La2SiBr2 [P-3m1]; r2SCAN+rVV10; conduction-band density-of-states effective mass 1.1 m_0; electron effective density of states (Nc) at 300 K 3.1e+19 per cm³; splitting between the lowest and second-lowest conduction bands 1.81 eV; hole eff. mass 1.7 m_0; hole DOS effective mass 5.7 m_0; valence-band effective DOS at 300 K 3.4e+20 per cm³
BiTb3Li4S8 [R-3m]; DFT-r2SCAN; conduction-band density-of-states effective mass 0.95 m_0; electron effective density of states (Nc) at 300 K 2.3e+19 per cm³; splitting between the lowest and second-lowest conduction bands 0.00 eV; hole eff. mass 0.73 m_0; hole DOS effective mass 2.1 m_0; valence-band effective DOS at 300 K 7.6e+19 per cm³